ordered AgCu2TaTe0.5Se3.5 [No. 8]; r²SCAN+rVV10; density ρ: 6.38 g/cm^3; E_hull (compound itself excluded from the hull): 24 meV/atom; cohesive energy of the solid: 4.31 eV per atom
Ni2O(SO4) [No. 12]; DFT-r2SCAN; density ρ: 3.98 g/cm^3; cohesive energy of the solid: 4.59 eV per atom
K3Bi2V3O12 [C2/c]; DFT-r2SCAN; density ρ: 4.62 g/cm^3; E_hull (compound itself excluded from the hull): -22 meV/atom; cohesive energy of the solid: 5.05 eV per atom
TiTaO4 [No. 65]; r²SCAN+rVV10; density ρ: 7.27 g/cm^3; cohesive energy of the solid: 7.28 eV per atom; density of states at the Fermi level: 0.372 per eV per atom
MgCd2As2 [No. 142]; r²SCAN+rVV10; density ρ: 5.37 g/cm^3; E_hull (compound itself excluded from the hull): 13 meV/atom; cohesive energy of the solid: 2.47 eV per atom
NaLi2ErO3 [P21/c]; DFT-r2SCAN; density ρ: 5.51 g/cm^3; E_hull (compound itself excluded from the hull): 15 meV/atom
ScIr3Te2 [No. 164]; r²SCAN+D4; density ρ: 12.51 g/cm^3; E_hull (compound itself excluded from the hull): 575 meV/atom; density of states at the Fermi level: 0.53 per eV per atom
ZnAlAsSe [No. 160]; r²SCAN+rVV10; density ρ: 4.53 g/cm^3; E_hull (compound itself excluded from the hull): 1 meV/atom; cohesive energy of the solid: 3.51 eV per atom
Li3Ti4O8 [No. 115]; DFT-PBEsol; density ρ: 4.16 g/cm^3; E_hull (compound itself excluded from the hull): 20 meV/atom; density of states at the Fermi level: 0.36 per eV per atom
TiV2O7 [Cc]; r²SCAN+U+rVV10; density ρ: 2.91 g/cm^3; E_hull (compound itself excluded from the hull): 12 meV/atom
AgCdAuGeTe4 [I-4]; DFT-r2SCAN; density ρ: 6.50 g/cm^3; E_hull (compound itself excluded from the hull): 35 meV/atom; cohesive energy of the solid: 2.72 eV per atom; density of states at the Fermi level: 0.01 per eV per atom
CsCl-type TiZn; DFT-r2SCAN; density ρ: 6.18 g/cm^3; cohesive energy of the solid: 3.31 eV per atom; density of states at the Fermi level: 0.226 per eV per atom
Rb4Hf2(O2)F10 [No. 71]; r²SCAN+rVV10; density ρ: 4.49 g/cm^3; E_hull (compound itself excluded from the hull): 106 meV/atom; cohesive energy of the solid: 5.09 eV per atom
Na5Ca2N [No. 166]; r²SCAN+rVV10; density ρ: 1.39 g/cm^3; E_hull (compound itself excluded from the hull): 6 meV/atom; cohesive energy of the solid: 2.20 eV per atom; density of states at the Fermi level: 0.37 per eV per atom
Cu5ZnSi [P4/mmm]; DFT-r2SCAN; density ρ: 7.64 g/cm^3; E_hull (compound itself excluded from the hull): 81 meV/atom; cohesive energy of the solid: 3.67 eV per atom; density of states at the Fermi level: 0.27 per eV per atom
CuV2S4 [No. 216]; DFT-r2SCAN; density ρ: 4.09 g/cm^3; E_hull (compound itself excluded from the hull): 13 meV/atom; cohesive energy of the solid: 4.58 eV per atom; vs experimental value: CuV2S4 (spinel, Fd-3m): density = 4.12 g/cm³ (X-ray density)
LiBaAlSb2 [P3m1]; DFT-r2SCAN; density ρ: 4.56 g/cm^3; E_hull (compound itself excluded from the hull): 47 meV/atom; cohesive energy of the solid: 3.23 eV per atom
LaTa3O6 [No. 182]; DFT-r2SCAN; density ρ: 9.52 g/cm^3; E_hull (compound itself excluded from the hull): 31 meV/atom; cohesive energy of the solid: 7.45 eV per atom
CaAgI3 [C2/m]; DFT-r2SCAN; density ρ: 4.49 g/cm^3; E_hull (compound itself excluded from the hull): 20 meV/atom; cohesive energy of the solid: 2.97 eV per atom
BeWN2 [P63mc]; r²SCAN+rVV10; density ρ: 10.40 g/cm^3; E_hull (compound itself excluded from the hull): -96 meV/atom; cohesive energy of the solid: 6.44 eV per atom
AgCuVO4 [No. 62]; r²SCAN+U; density ρ: 5.68 g/cm^3; E_hull (compound itself excluded from the hull): 8 meV/atom
Ga4As2S3 [Cmc21]; r²SCAN+rVV10; density ρ: 4.31 g/cm^3; E_hull (compound itself excluded from the hull): 22 meV/atom; cohesive energy of the solid: 3.68 eV per atom
K3NaO [No. 221]; DFT-r2SCAN; density ρ: 1.52 g/cm^3; E_hull (compound itself excluded from the hull): 182 meV/atom; cohesive energy of the solid: 1.87 eV per atom
Bi2O2(SO4) [No. 15]; DFT-r2SCAN; density ρ: 7.69 g/cm^3; E_hull (compound itself excluded from the hull): -46 meV/atom; cohesive energy of the solid: 4.18 eV per atom